Q: What does hybrid DFT (HSE06) give for the Mn-Cu-Zn compound MnCu2Zn6 [C2/m] (remark: not the ground state)?
A: The total magnetic moment per atom is 0.45 μ_B/atom.

Task: estimate the SevenNet-l3i5 (machine-learned potential) result for the nickel platinum oxide NiPtO3 [R-3] (remark: not the ground state; without LO-TO splitting).
Answer: highest optical phonon frequency at Γ 614 cm^-1

Task: estimate the LAK result for the magnesium platinum phosphide Mg2Pt5P2 [P4/mmm].
Answer: atomic volume 15.8 Å3/atom

Task: estimate the DFT (PBEsol) result for manganese incorporated on the chromium sublattice (MnCr) in Ti-Cr-Ir compound Ti2CrIr [P4/mmm] (Mn doping level: 25%) (remark: doubtful).
Answer: total spin magnetic moment of the cell 0.793 μB and largest on-site spin moment 0.316 μB

Task: estimate the DFT (r2SCAN) result for a neutral manganese self-interstitial (Mn_{i}) in MnFrO6At [P312] (27-site supercell) (remark: not the ground state).
Answer: theoretical E_LUMO − E_HOMO 0.000 eV

Task: estimate the hybrid DFT (HSE06) result for the (11-20) surface of Na6AsBi [P-6m2] (5.2 Å film).
Answer: conduction band minimum below the vacuum level 2.38 eV

Task: estimate the DFT (r2SCAN) result for Cd substituting for Sn (4-fold site) in Ca2Pt4ZnSn3 [C222] (1 in 9).
Answer: substitution energy 0.66 eV

Task: estimate the LAK result for ordered Hf0.75Zr0.25IrSb [P-42m] (remark: doubtful: it includes the strain energy of another functional's geometry).
Answer: energy relative to the composition-weighted average of HfIrSb and ZrIrSb in their P-42m forms 17.01 meV per atom

Task: estimate the MACE-MPA-0 (machine-learned potential) result for Y3TiO6 [R3].
Answer: bulk elastic modulus 139 GPa

Task: estimate the PBEsol+SOC result for the Pr2NBi(100) surface [P4/nmm] (thickness t = 4.6 Å).
Answer: DOS near EF (about ±0.2 eV) 3.478 states/eV per atom, largest on-site spin moment 1.883 μB and maximum magnitude of the site-projected orbital moment 1.563 μB

Task: estimate the Stillinger-Weber (force field) result for Zn3SeTe2 [P6_3mc].
Answer: elastic stiffness coefficient c44 25.22 GPa, νH 0.321, longitudinal sound velocity vl (polycrystalline) 4.399 km/s, S-wave velocity of the polycrystalline material 2.260 km/s and Debye temperature from elastic constants 252.8 K

Task: estimate the DFT (PBEsol) result for Be2HgZnSeTe3 [Pmm2].
Answer: average distance from Be to its 4 nearest neighbors 2.421 Å